DFT results

When NaS (space group Cmce) (+0.75% shear strain between [100] and [010]) is calculated with PBE0, the calculated smallest direct gap is 3.816 eV.
We ran hybrid DFT (HSE06) on Pb2Cd2SnSe5 (space group C2/m) and found that its calculated smallest direct gap is 0.988 eV.